According to HSE06 (relaxed in HSE06), N_O in a-InGaZnO4 (cooling rate 3 K/ps) (fourfold O site in the pristine host, with Zn at 1.97 Å and In at 2.10, 2.27 and 2.45 Å) (remark: a learned potential made the glass; not checked against measurements, and a related check on crystals missed; one site in one model) has an effective electron correlation energy (U) of 0.13 eV.
At the r²SCAN level, a C vacancy near the interface of SiO2 on 4H-SiC(1-100) (5.6 Å into the 4H-SiC from interface 1, at a site bonded to 4 Si) (remark: one site in one model; not converged with the cell's size; an unsure charge correction; the same calculation in HSE06 missed its lab check) shows an effective correlation energy U_eff at charge state -1 of -0.66 eV, an effective correlation energy U_eff at charge state -2 of 0.51 eV and an effective correlation energy U_eff at charge state -3 of 0.23 eV.
At the r²SCAN level, H interstitial near the SiO2–Si(110) interface (Δz = 7.5 Å into Si from interface 2, 2 Si bonded in the +1 state, 1 Si in the -1 state) (remark: one site in one model; the same calculation in HSE06 missed its lab check) shows an effective correlation energy U_eff at charge state 0 of -0.17 eV.